Simulation summary

## trigonal In6N4PAs (P3m1), neutral arsenic on the indium site (AsIn) (site 5 of 6), 36-atom cell
PBE0 results
remark: doubtful
calculated widest gap near the Fermi level: 0.481 eV
calculated gap between filled and empty levels: 0.481 eV
net spin moment of the cell: 0.000 μB

## monoclinic ordered Sn0.75Ge0.25O2 (Cm), neutral germanium self-interstitial (Ge_i), 36-atom cell
hybrid DFT (HSE06) results
remark: doubtful: the moment doesn't fit the electron count, so bands are partly filled on this k-mesh
calculated widest gap near the Fermi level: 2.287 eV
calculated gap between filled and empty levels: 0.000 eV
net spin moment of the cell: 0.750 μB
largest spin moment on one atom: 0.384 μB

## K2NiF4-type Ba2ZrO4, palladium replacing zirconium (PdZr), 1 in 5
hybrid DFT (HSE06) results
calculated widest gap near the Fermi level: 3.701 eV
calculated gap between filled and empty levels: 3.701 eV

## orthorhombic ordered KTa0.5Nb0.5O3 (Imm2), neutral vacancy on the oxygen sublattice (VO) (site 2 of 3), 30-atom cell
hybrid DFT (HSE06) results
calculated widest gap near the Fermi level: 2.935 eV
calculated gap between filled and empty levels: 0.000 eV
experiment: undoped KTa0.5Nb0.5O3 (alloy): band gap 3.6 eV

## melilite-type Ba2FeGe2O7, neutral vacancy on the iron sublattice (VFe), 48-atom cell
hybrid DFT (HSE06) results
calculated widest gap near the Fermi level: 1.681 eV
calculated gap between filled and empty levels: 0.927 eV
net spin moment of the cell: 14 μB
largest spin moment on one atom: 4.018 μB

## monoclinic Ge3As2P (C2/m)
HSE06+D3(BJ) results
calculated widest gap near the Fermi level: 0.989 eV
calculated gap between filled and empty levels: 0.989 eV

## orthorhombic SrSb2Se4 (Fdd2), neutral vacancy on the strontium sublattice (VSr), 28-atom cell
MGGAC results
calculated widest gap near the Fermi level: 1.672 eV
calculated gap between filled and empty levels: 0.000 eV

## triclinic ordered Sc0.5In0.5N (P1), hafnium replacing scandium (HfSc) (site 3 of 3), 1 in 6
DFT (PBEsol) results
calculated widest gap near the Fermi level: 1.623 eV
calculated gap between filled and empty levels: 0.000 eV